Simulation summary

## 2D SiGeTe2 (SnS prototype), top Si+Te, bottom Ge+Te, paraelectric phase, on the ferroelectric lattice
r²SCAN+rVV10 results
remark: not checked against measurements; the gap closes away from the polar form, so it's sensitive to the k-mesh; the gap closes, so it's sensitive to the k-mesh
E − E_polar: 146.84 meV per 4-atom cell

## MgZnO2 in Pmc21, Mn substituting for Zn, ordered alloy, under the most favorable growth conditions for the defect, Δμ_Mn = -0.68 eV and Δμ_Zn = 0 eV relative to the elemental phases
r²SCAN with HSE06 band edges results
remark: the host itself is unstable; the chemical potentials are unsure; not checked against measurements
formation energy at the VBM for charge state +2: -2.57 eV
formation energy at the VBM for charge state +1: -1.68 eV
formation energy at the VBM for charge state 0: 0.17 eV
formation energy (EF = Eg/2): 0.17 eV